We ran r2SCAN on an As_2O≡Ga• centre near the interface of Al2O3 on Ga-terminated GaAs(001) (0.8 Å into the GaAs from interface 1, the upper cation-terminated (001) face of GaAs against Al2O3, total charge 0, reaction: among the atoms of Ga• + HF, a step that breaks As-Ga, Al-O and F-H and forms Al-F) (remark: one path at one site in one model; the start is hardly a minimum; not checked against measurements) and found that its initial-state energy relative to the isolated neutral dangling bond and gas-phase HF is -0.14 eV.